Computed values

- tetragonal BaGeAs2 (I-42d): HSE computed band gap 0.62 eV
- NbW2Mo4 (Fmmm), (110) surface, 5.1 Å film: HSE computed band gap 0.00 eV
- triclinic SiSbTe2S (P1): r2SCAN+D3(BJ) computed band gap 0.87 eV
- YPt5Al2 (I4/mmm): HSE computed band gap 0.00 eV
- hexagonal Mg-Y-Al compound MgYAl (P63/mmc), (10-10)-oriented surface, 13.1 Å thick layer: HSE computed band gap 0.00 eV
- rhombohedral IrPtTe6 (iridium platinum telluride) (R-3), (11-20)-oriented surface, 13.1 Å thick layer: r²SCAN computed band gap 0.00 eV
- tetragonal ordered Ta0.2Nb0.8Mn (P4/mmm), (101)-oriented surface, 11.9 Å thick layer: N12 computed band gap 0.00 eV
- BaMg2AgSi (I4mm), (100) surface, 9.1 Å film: LDA computed band gap 0.00 eV
- rhombohedral Po3Bi2 (R-3m), 2D form, 2L: LDA (remark: doubtful: the gap is so narrow that the bands may be crossed or inverted) computed band gap 0.08 eV
- tetragonal BaSe2S (P-421m): HSE computed band gap 1.99 eV
- hexagonal MgZn5Se6 (magnesium zinc selenide) (P-62m): HSE computed band gap 1.26 eV
- CaIn2PbBr6 (R3): mBEEF computed band gap 3.60 eV
- tetragonal Sc-Pd compound Sc3Pd2 (P4/mbm): HSE12 computed band gap 0.00 eV
- tetragonal AlB2As3 (I-4m2): TASK computed band gap 1.26 eV
- rhombohedral Sc-Zn-Al compound Sc2ZnAl3 (R-3m): r²SCAN computed band gap 0.00 eV
- HfAu5 (Cmmm): HSE computed band gap 0.00 eV
- tetragonal Ca4PbTe5 (calcium lead telluride) (I4/mmm): GGA-PBEsol computed band gap 1.24 eV
- tetragonal Mo-Cu compound MoCu (P4/mmm), (110)-oriented surface, 7.2 Å thick layer: HISS computed band gap 0.00 eV
- cubic CdZrF6 (cadmium hexafluorozirconate) (Fm-3m), (001)-oriented surface, 8.4 Å thick layer: HSEsol computed band gap 7.71 eV
- tetragonal HfMoO4 (hafnium molybdenum oxide) (I41/amd): HISS computed band gap 4.22 eV
- tetragonal ordered InP0.2As0.8 (I4/mmm): MS0 computed band gap 0.00 eV
- MgYPt2, (110) film, about 7 Å thick, with Cd for the outermost Mg: r²SCAN computed band gap 0.00 eV
- WCr, (001) film, about 12 Å thick, with Ta for the outermost W: MS-PBEl computed band gap 0.00 eV
- Ca-Pd-In compound Ca2Pd2In3, thin (110)-oriented layer, thickness ≈ 8 Å, indices referred to the ordered cell, Ba substituted for the outermost Ca: HSE computed band gap 0.00 eV
- lapieite (CuNiSbS3), (001)-oriented surface, 12.1 Å thick layer: SOGGA computed band gap 0.44 eV
- orthorhombic ScCuSnS3 (scandium copper tin sulfide) (Cmc21), (110)-oriented surface, 10.8 Å thick layer: HSE12 computed band gap 2.50 eV
- tetragonal Cr-Ru compound CrRu8 (I4/mmm): MS-B86bl computed band gap 0.00 eV
- PbBiO2F (P21/m): HISS computed band gap 3.68 eV
- cubic Zr-Bi compound ZrBi (P213), (001)-oriented surface, 11.5 Å thick layer: r²SCAN computed band gap 0.00 eV
- In2ZrSe3 (P21/m), sheet, 1 layer: HSE computed band gap 0.60 eV
- trigonal Ba-La-Cu compound BaLa2Cu (P-3m1): AM05 computed band gap 0.00 eV
- orthorhombic Mn-Fe-Co compound MnFe3Co (Cmmm), (010)-oriented surface, 9.9 Å thick layer: HSE computed band gap 0.00 eV